crystal & system & functional & remark & energy of the heaped or upright form relative to the flat-lying form [eV] \\
\hline
Au_5/1T-PtSe₂ (monolayer) & adsorbed without reacting with the surface & rev-vdW-DF2 & the same calculation in r2SCAN+rVV10 missed its lab check; the flat form isn't level & -0.02 \\
Mg_3 cluster on 1L-MoSe₂ & adsorbed without reacting with the surface & GGA-PBEsol & the same calculation in r2SCAN+rVV10 missed its lab check & 0.56 \\